Calculated properties

Rh2Sn (space group Pnma), (100) surface, 11.0 Å film / DFT (PBEsol) / density of states within about 0.2 eV of the Fermi energy: 0.971 states/eV per atom
InAl₂N₃ (space group P3m1, #156), V_Al× (site 3 of 4), cell size N_atoms = 36 / DFT (PBEsol) (remark: doubtful: the moment doesn't fit the electron count, so bands are partly filled on this k-mesh) / M_tot per cell: 2.662 Bohr magnetons / largest local spin magnetic moment μ_spin: 0.410 Bohr magnetons
In₂TeSe (space group P4/mmm, #123) / MACE-MPA-0 (machine-learned potential) / bulk elastic modulus: 40 GPa
rocksalt PbSe (space group Fm-3m, #225), Pb_Se×, cell size N_atoms = 32 / DFT (PBE) / computed energy of the lowest unoccupied state relative to the highest occupied state: 0.000 eV / computed maximum bandgap in the neighbourhood of the Fermi energy: 0.238 eV; vs expt.: undoped PbSe (halite, Fm-3m): band gap = 0.27 eV
In₃GaSe₄ (space group P3m1, #156), P_Se (site 1 of 4), substituted fraction x = 1/16 / PBE+D3(BJ) (remark: doubtful) / M_tot per cell: 0.203 Bohr magnetons / largest local spin magnetic moment μ_spin: 0.021 Bohr magnetons
AuInTe2 (space group R3m), (11-20) surface, 6.8 Å film / DFT (PBE) / VBM depth below vacuum: 4.53 eV
Cu₂NF (space group P-4m2, #115) / DFT (PBE) / density of states within about 0.4 eV of the Fermi energy: 0.347 states/eV per atom
TiTaC₂ (space group R-3m, #166), B_C, substituted fraction x = 1/14 / vdW-DF-C09 / density of states within about 0.4 eV of the Fermi energy: 0.286 states/eV per atom
GaAl6 (space group R-3m), Pb substituting for Al (site 2 of 3), 1 in 24 / DFT (PBEsol) / substitution energy: 1.48 eV
VCrCl6, sheet / DFT (PBEsol) / enthalpy of formation: -1.21 eV/atom
TiNbC₂ (space group R-3m, #166), (10-10) surface, 5.4 Å thick / PET-MAD-S 1.6 (machine-learned potential) / surface energy per unit area: 3.89 J/m^2
MgDy (space group Pm-3m), (110) surface, 5.3 Å film / DFT (PBEsol) / surface energy per unit area: 0.59 J/m^2
TiMo₇N₈ (space group P3m1, #156), Hᵢ×, pure-element reservoirs, 32-atom supercell / DFT (r2SCAN) / formation energy: 1.92 eV
Ta2O5 (space group Cmmm), (010) surface, 6.5 Å film / SevenNet-l3i5 (machine-learned potential) / surface energy per unit area: 0.71 J/m^2
SiC (space group I-4m2, #119), V_C×, 32-atom supercell at +1% (001) epitaxial strain / DFT (PBE) / average outward displacement of the defect's nearest neighbors: -0.012 angstrom / max. displacement of host atoms: 0.084 angstrom
Ca2SiCO6 (space group R32) / DFT (PBE) / bulk elastic modulus: 69 GPa